| compound | case | theory | remark | reaction energy (electronic) [eV] | thermodynamic driving force as ΔG of reaction at 200 °C, each gas at 1 bar [eV] | thermodynamic driving force as ΔG of reaction at 300 °C, each gas at 1 bar [eV] | thermodynamic driving force as ΔG of reaction at 400 °C, each gas at 1 bar [eV] |
|---|---|---|---|---|---|---|---|
| reaction 7/2 [Al(N(CH3)2)3]2(g) + ZrF4(g) → ZrAl3(s) + 4 AlF(g) + 21 CH3NCH2(g) + 21/2 H2(g) | - | RPBE//rev-vdW-DF2 | this method missed its lab check, putting depositions too far uphill | 32.27 | 5.01 | 0.19 | -4.65 |
| reaction Ni(tmeda)Cl2(g) + 10/3 SiH2I2(g) → NiSi(s) + tmeda(g) + 5/3 SiI4(g) + 2/3 SiHCl3(g) + 3 H2(g) | tmeda: tetramethylethylenediamine | RPBE//rev-vdW-DF2 | this method missed its lab check, putting depositions too far uphill | -1.83 | -2.96 | -3.16 | -3.36 |
| reaction 22/5 Ti5Si3(s) + Si2Cl6(g) → 19/5 Ti5Si4(s) + 3 TiCl2(s) | - | r²SCAN+rVV10//rev-vdW-DF2 | not checked against measurements | -6.28 | -4.76 | -4.46 | -4.16 |
| the reaction Ti(CH3)2Cp2(g) + 12 H2(g) + 2 SiH4(g) → TiSi2(s) + 12 CH4(g) | - | r²SCAN+rVV10//rev-vdW-DF2 | this method missed its lab check, putting depositions too far uphill | -14.77 | -11.18 | -10.90 | -10.58 |
| the reaction Rh(EtCp)(chd)(g) + 13 HCOOH(g) → Rh(s) + 26 CO(g) + 43/2 H2(g) | chd: 1,3-cyclohexadiene | rev-vdW-DF2 | this method missed its lab check, putting depositions too far uphill | 32.25 | 4.37 | -0.27 | -4.95 |
| reaction 1/3 ScSi(s) + SiH3Cl(g) → 1/3 ScCl3(s) + 4/3 Si(s) + 3/2 H2(g) | - | optB88-vdW//rev-vdW-DF2 | not checked against measurements | -1.24 | -1.34 | -1.36 | -1.38 |
| reaction Ru(dmbd)(CO)3(g) + 2 CH3CH2OH(g) → Ru(s) + 2 CH3CHO(g) + 2 CH3CCH(g) + 3 HCHO(g) | dmbd: 2,3-dimethylbutadiene | RPBE//rev-vdW-DF2 | this method missed its lab check, putting depositions too far uphill | 6.40 | 2.71 | 2.06 | 1.41 |
| the reaction Ni(dmap)2(g) + 2 Al(CH3)3(g) + H2(g) → Ni(s) + 2 Al(dmap)(CH3)2(g) + 2 CH4(g) | dmap: 1-dimethylamino-2-propoxide | RPBE//rev-vdW-DF2 | this method missed its lab check, putting depositions too far uphill | -5.18 | -4.70 | -4.65 | -4.59 |
| reaction MoBr4(g) + 3/2 Si2H6(g) → MoSi2(s) + SiBr4(g) + 9/2 H2(g) | - | r²SCAN+rVV10//rev-vdW-DF2 | this method missed its lab check, putting depositions too far uphill | -3.94 | -5.19 | -5.42 | -5.65 |
| the reaction HfCpCl3(g) + 5/9 Si3H8(g) → HfSi(s) + 5/9 CpH(g) + 2/3 SiCl2(g) + 10/9 C2H4(g) + 5/3 HCl(g) | - | r²SCAN+rVV10//rev-vdW-DF2 | this method missed its lab check, putting depositions too far uphill | 3.87 | 2.41 | 2.10 | 1.79 |
| reaction Ir(hfac)(CO)2(g) + 9/2 H2(g) + 3/2 O2(g) → Ir(s) + CF3CHO(g) + CO2(g) + 3 CO(g) + CH4(g) + H2O(g) + 3 HF(g) | hfac: hexafluoroacetylacetonate | r²SCAN+rVV10//rev-vdW-DF2 | this method missed its lab check, putting depositions too far uphill | -6.26 | -8.57 | -9.14 | -9.69 |
| reaction 45/13 ZrAl3(s) + Al(CH3CH(CH2)CH3)3(g) → 37/13 Al4C3(s) + 45/13 ZrC(s) + 27/2 H2(g) | - | rev-vdW-DF2 | this method missed its lab check, putting depositions too far uphill | 0.77 | -8.76 | -10.10 | -11.49 |
| the reaction CoCp2(g) + 20 N2O(g) → Co(s) + 10 CO2(g) + 5 H2(g) + 20 N2(g) | - | optB88-vdW//rev-vdW-DF2 | this method missed its lab check, putting depositions too far uphill | -48.57 | -59.59 | -61.54 | -63.53 |
| reaction 1/2 [Cu(Me-amd)]2(g) + 7/6 [AlI3]2(g) + 7/2 H2(g) → CuAl2(s) + 1/3 AlH2(Me-amd)(g) + 2/3 CH3CHNCH3(g) + 2/3 HCN(g) + 7 HI(g) | Me-amd: N,N'-dimethylacetamidinate | rev-vdW-DF2 | this method missed its lab check, putting depositions too far uphill | 7.59 | 4.48 | 3.92 | 3.37 |
| the reaction ZrI4(g) + 2 SiHCl3(g) + 4 H2(g) → ZrSi2(s) + 6 HCl(g) + 4 HI(g) | - | rev-vdW-DF2 | this method missed its lab check, putting depositions too far uphill | 7.47 | 5.36 | 4.95 | 4.54 |
| reaction Ni(CH2CHCH2)Cp(g) + 3 Al(CH3)3(g) → NiAl(s) + Al(CH3)2Cp(g) + Al(CH2CHCH2)(CH3)2(g) + 5 CH3(g) | - | r²SCAN+rVV10//rev-vdW-DF2 | this method missed its lab check, putting depositions too far uphill | 5.87 | 3.60 | 3.21 | 2.81 |
| reaction 5 Ti(N(CH₃)₂)4(g) + 2 Si₂Cl₆(g) → Ti₅Si₄(s) + 20 CH₃NCH₂(g) + 4 H₂(g) + 12 HCl(g) | - | RPBE//rev-vdW-DF2 | this method missed its lab check, putting depositions too far uphill | 28.83 | 5.68 | 1.57 | -2.56 |
| reaction 3 Al(CH3CH(CH2)CH3)3(g) + 2 NiCp(NO)(g) → Ni2Al3(s) + 2 CpH(g) + 9 CH3C(CH2)CH3(g) + 7/2 H2(g) + 2 NO(g) | - | RPBE//rev-vdW-DF2 | this method missed its lab check, putting depositions too far uphill | 3.15 | -6.29 | -8.00 | -9.70 |
| the reaction MoCp2Cl2(g) + 4 Zn(C2H5)2(g) → Mo(s) + 2 Zn(C2H5)Cl(g) + 2 Zn(g) + 2 CpH(g) + 6 C2H4(g) + 2 H2(g) | - | optB88-vdW//rev-vdW-DF2 | this method missed its lab check, putting depositions too far uphill | 4.89 | -1.78 | -3.00 | -4.21 |
| growth of solid Mo₅Si₃ from vapor-phase reactants (5 Mo(C₆H₆)₂ + 6 SiH₃Cl → Mo₅Si₃ + 10 C₆H₆↑ + 3 SiCl₂↑ + 9 H₂↑) | - | rev-vdW-DF2 | this method missed its lab check, putting depositions too far uphill | -7.08 | -14.56 | -16.03 | -17.50 |
| reaction 2 Ni(iPr-dad)2(g) + 1/2 Si2Cl6(g) → Ni2Si(s) + 4 CH3CN(g) + 6 C2H4(g) + 4 C2H2(g) + 4 HCN(g) + 13/2 H2(g) + 3 HCl(g) | iPr-dad: 1,4-diisopropyl-1,4-diazabutadiene | RPBE//rev-vdW-DF2 | this method missed its lab check, putting depositions too far uphill | 20.91 | -1.08 | -4.98 | -8.88 |
| reaction 73/5 CuAl(s) + Cu(P(CH3)3)(acac)(g) → 26/15 Cu9Al4(s) + 2/3 Al2O3(s) + 4/3 Al4C3(s) + AlP(s) + 4 CH4(g) | acac: acetylacetonate | r²SCAN+rVV10//rev-vdW-DF2 | this method missed its lab check, putting depositions too far uphill | -11.51 | -13.02 | -13.25 | -13.50 |
| reaction Cu(acac)2(g) + 2 Al(CH3)3(g) → Cu(s) + 2 Al(acac)(CH3)2(g) + 2 CH3(g) | acac: acetylacetonate | RPBE//rev-vdW-DF2 | this method missed its lab check, putting depositions too far uphill | -1.30 | -1.88 | -1.97 | -2.07 |
| the reaction Rh(CH2CHCH2)3(g) + Al(CH3)3(g) → RhAl(s) + 5/2 CH3CHCH2(g) + 9/4 C2H4(g) | - | r²SCAN+rVV10//rev-vdW-DF2 | this method missed its lab check, putting depositions too far uphill | -2.17 | -4.13 | -4.53 | -4.91 |
| reaction 3 HfN(s) + (CH3)3CNH2(g) → Hf3N4(s) + 5/4 C(s) + 11/4 CH4(g) | - | rev-vdW-DF2 | not checked against measurements | -1.44 | -2.64 | -2.84 | -3.03 |
| reaction 5 Sc(N(CH3)2)3(g) + 9/2 SiCl4(g) → Sc5Si3(s) + 11 CH3NCH2(g) + 3/2 SiCl2(g) + 4 HCN(g) + 4 CH4(g) + 15 HCl(g) | - | optB88-vdW//rev-vdW-DF2 | this method missed its lab check, putting depositions too far uphill | 30.77 | 9.96 | 6.19 | 2.43 |
| reaction MoBr4(g) + 1/2 N2H4(g) → MoN(s) + 2 Br2(g) + H2(g) | - | optB88-vdW//rev-vdW-DF2 | this method missed its lab check, putting depositions too far uphill | 1.49 | 0.61 | 0.48 | 0.35 |
| reaction Co(Me-amd)2(g) → Co(s) + 7/2 C(s) + 2 N2(g) + 9/2 CH4(g) | Me-amd: N,N'-dimethylacetamidinate | RPBE//rev-vdW-DF2 | this method missed its lab check, putting depositions too far uphill | -4.54 | -8.22 | -8.89 | -9.55 |
| W(s) formation from WCl₆(g) and 3 HCHO(g) with 3 CO(g) and 6 HCl(g) as by-products | - | optB88-vdW//rev-vdW-DF2 | this method missed its lab check, putting depositions too far uphill | 2.79 | -1.08 | -1.78 | -2.48 |
| reaction Ti(N(CH3)2)4(g) + 6 Al(CH3)2Cl(g) + 5/2 H2(g) → Al3Ti(s) + 3 Al(CH3)Cl2(g) + 4 CH3NCH2(g) + 9 CH4(g) | - | rev-vdW-DF2 | this method missed its lab check, putting depositions too far uphill | -0.46 | -3.59 | -4.26 | -4.90 |
| reaction 5 Ta(N(CH3)2)5(g) + 6 NH3(g) → Ta5N6(s) + 25 HCN(g) + 43/2 H2(g) + 25 CH4(g) | - | RPBE//rev-vdW-DF2 | this method missed its lab check, putting depositions too far uphill | 17.45 | -31.83 | -40.37 | -48.91 |
| reaction Co(iPr-amd)2(g) + 2/3 Si3H8(g) → CoSi2(s) + 4 CH3CCH(g) + 2 CH3CN(g) + 26/3 H2(g) + N2(g) | iPr-amd: N,N'-diisopropylacetamidinate | RPBE//rev-vdW-DF2 | this method missed its lab check, putting depositions too far uphill | 8.63 | -2.94 | -4.93 | -6.93 |